First-principles data

WC run on GeTi₃ (No. 63), (010)-oriented surface, thickness t = 9.1 Å finished: work function = 4.50 eV
r²SCAN run on Pd₈Te (No. 139), (100)-oriented surface, thickness t = 8.3 Å finished: work function = 4.74 eV
HSE12 run on HfMgSn₂ (No. 166), (11-20)-oriented surface, thickness t = 8.3 Å finished: work function = 3.85 eV
HSE06 run on AgLa₅Zn₄ (No. 123), (110)-oriented surface, thickness t = 7.9 Å (remark: doubtful: the cells may differ in a second way, such as a distortion that only some of them made, so their differences needn't come from the stated change) finished: work function = 3.08 eV
HSE06 run on Al₄Ni₅Sc (No. 123), (110)-oriented surface, thickness t = 6.1 Å finished: work function = 4.41 eV
r²SCAN run on O₄TiW (No. 18), (100)-oriented surface, thickness t = 11.6 Å finished: work function = 5.33 eV
HSE06 run on TiPdIn (P-62m), (10-10) surface, 11.0 Å film (remark: doubtful) finished: work function = 4.26 eV
HSE06 run on MnP-type PdSi (No. 62), (110)-oriented surface, thickness t = 7.3 Å finished: work function = 4.70 eV
r²SCAN run on Pt2AuZn6 (C2/m), (010) surface, 7.6 Å film finished: work function = 4.50 eV
r2SCAN+rVV10 run on InMnTi₂ (No. 123), (110)-oriented surface, thickness t = 6.4 Å finished: work function = 4.65 eV
GGA-PBEsol run on Mo₆TaW₅ (No. 71), (001)-oriented surface, thickness t = 13.4 Å finished: work function = 4.70 eV
HISS run on Ir₂P₂Y (No. 129), (100)-oriented surface, thickness t = 6.1 Å finished: work function = 4.28 eV